{"compound": "TaPCl", "space_group": "Cm, no. 8", "method": "vdW-DF-C09", "energy of formation [eV per atom]": -0.8}
{"compound": "Ru3CaBa2O9", "space_group": "R-3m, no. 166", "method": "SevenNet-l3i5 (machine-learned potential)", "elastic constant C44 [GPa]": 3.92, "Poisson's ratio (Hill average)": 0.426}
{"compound": "ordered Mg0.5Cd0.5S0.5Te0.25Se0.25", "space_group": "P4/mmm, no. 123", "method": "r2SCAN meta-GGA", "energy of formation [eV per atom]": -0.9}
{"compound": "palmierite-type Mo2PbK2O8", "method": "revTPSS", "remark": "doubtful", "mean electron mass [electron masses]": 1.51}